First-principles data

formula & space group & case & method & remark & result \\
\hline
pre-reactive complex of the abstraction InCl$_{3}$ + SiCl$_{3}$ → InCl$_{2}$ + SiCl$_{4}$ in the gas phase & - & doublet & PBE0-D3(BJ)//ωB97X-D3(BJ) & not checked against measurements & relative enthalpy ΔH at 298 K (isolated reactants taken as zero) -34.3 kJ mol⁻¹ \\
cubic AlN & F$\bar{4}$3m, cubic & N-site C at the (111) ISF, charge -1, relative to its site in the bulk on the polar fault's lower-energy side & r2SCAN (VASP) & not checked against measurements; uncertain by about 0.02 eV from the potential step across the fault & segregation energy E$_{seg}$ (negative if favourable) in locally hexagonal stacking, 0.3 Å from the fault centre on the anion-face side 0.246 eV; segregation energy in a hexagonally stacked layer 2.2 Å from the fault centre towards the cation face 0.500 eV; site energy E$_{site}$ in cubic (ABC) stacking at a distance of 2.8 Å from the central plane of the fault in the anion-face direction -0.003 eV; segregation energy in a cubic-stacked layer 4.7 Å from the fault centre towards the cation face 0.510 eV; segregation energy in a cubic-stacked layer 12.3 Å from the fault centre towards the cation face 0.515 eV \\